Calculated properties

## In6N5As [Cm, No. 8], neutral hydrogen at an interstitial site, 36-atom cell, from the pure elements
optB88-vdW results
remark: doubtful: it includes the strain energy of another functional's geometry
E_form: 0.55 eV

## ordered GaP0.75As0.25 [R3m, No. 160], neutral gallium vacancy defect (site 5 of 8), 48-atom cell, from the pure elements
LDA results
remark: doubtful: it includes the strain energy of another functional's geometry
E_form: 4.45 eV

## TiMnRhSn [F-43m, No. 216], neutral rhodium on the manganese site, 32-atom cell, from the pure elements
MACE-MPA-0+D3(BJ) (machine-learned potential) results
E_form: -1.10 eV

## KH3Cu2P2O8F2 [C2/m, No. 12], neutral oxygen vacancy defect (site 3 of 3), 36-atom cell, from the pure elements
r2SCAN results
E_form: 4.04 eV

## InAl3P2As2 [P1], neutral Al vacancy (site 1 of 3), 32-atom cell, from the pure elements
HSE06 results
remark: doubtful: it includes the strain energy of another functional's geometry
E_form: 4.20 eV

## Hf3VAl2C2 [P3m1, No. 156], neutral vanadium vacancy defect, 32-atom cell, from the pure elements
r2SCAN results
E_form: 3.73 eV

## In6Ga2As5Sb3 [Cm, No. 8], neutral antimony on the arsenic site (site 5 of 5), 32-atom cell, from the pure elements
HSE06 results
remark: doubtful: it includes the strain energy of another functional's geometry
E_form: 0.41 eV

## La2Pd4GaAs3 [P-4m2, No. 115], neutral gallium on the lanthanum site, 30-atom cell, from the pure elements
r2SCAN results
E_form: 4.58 eV

## Sc6Cu2O [P21/c, No. 14], neutral scandium vacancy defect (site 2 of 3), 36-atom cell, from the pure elements
MACE-MPA-0 (machine-learned potential) results
remark: doubtful
E_form: 1.93 eV

## TiMo2TaS8 [P-6m2, No. 187], neutral sulfur on the molybdenum site, 36-atom cell, from the pure elements
r2SCAN+rVV10 results
remark: doubtful
E_form: 5.75 eV

## CoPt4Ni3 [C2/m], neutral Ni-on-Pt antisite (next to 6 Ni and 6 Pt), 24-atom cell, from the pure elements
r2SCAN results
E_form: 0.29 eV

## ordered Sn0.3125Ge0.375Si0.3125 [P3m1, No. 156], neutral germanium vacancy defect (site 1 of 6), 64-atom cell, from the pure elements
r2SCAN+D3(BJ) results
E_form: 3.28 eV

## Cd7STe6 [R3m, No. 160], neutral tellurium vacancy defect (site 3 of 6), 42-atom cell, from the pure elements
PBEsol results
E_form: 2.42 eV

## Mg2Au9Ag [P4/mmm, No. 123], neutral native silver interstitial, 48-atom cell, from the pure elements
SevenNet-l3i5 (machine-learned potential) results
E_form: 2.70 eV

## MgAg2TeSe4 [Imma, No. 74], neutral selenium on the silver site (site 1 of 2), 32-atom cell, from the pure elements
BLYP results
remark: doubtful: it includes the strain energy of another functional's geometry
E_form: 0.72 eV

## SnSi5C3Ge3 [Pmm2, No. 25], neutral tin on the silicon site (site 4 of 5), 48-atom cell, from the pure elements
PET-MAD-S 1.6 (machine-learned potential) results
E_form: 0.74 eV

## Pd9Al2Bi [P4/mmm], neutral Pd vacancy (site 1 of 4), 48-atom cell, from the pure elements
r2SCAN+D3(BJ)-ATM+SOC results
remark: doubtful: it includes the strain energy of another functional's geometry
E_form: 0.75 eV

## LiTaCoAl [F-43m, No. 216], neutral aluminum on the tantalum site, 32-atom cell, from the pure elements
MACE-MPA-0 (machine-learned potential) results
E_form: 0.13 eV

## InGa5P2As4 [Pmm2, No. 25], neutral gallium on the phosphorus site (site 2 of 2), 24-atom cell, from the pure elements
MACE-MPA-0 (machine-learned potential) results
E_form: 1.39 eV

## CsNaTlBi [R3m, No. 160], neutral native thallium interstitial, 32-atom cell, from the pure elements
r2SCAN+D4 results
remark: doubtful: it includes the strain energy of another functional's geometry
E_form: 0.88 eV

## PbSnSe2, neutral selenium on the lead site in a sheet, 36-atom cell, from the pure elements
SevenNet-0 (machine-learned potential) results
remark: doubtful: it includes the strain energy of another functional's geometry
E_form: 1.15 eV

## Co2PtNi2Al3 [Cmmm, No. 65], neutral nickel on the platinum site, 32-atom cell, from the pure elements
r2SCAN results
E_form: 0.39 eV

## PtPdTe2Se2 [Pc, No. 7], neutral platinum vacancy defect, 24-atom cell, from the pure elements
HSE06 results
remark: doubtful: it includes the strain energy of another functional's geometry
E_form: 0.35 eV

## Ga7P2AsSb4 [R3m, No. 160], neutral native phosphorus interstitial, 42-atom cell, from the pure elements
LDA results
remark: doubtful: it includes the strain energy of another functional's geometry
E_form: 1.57 eV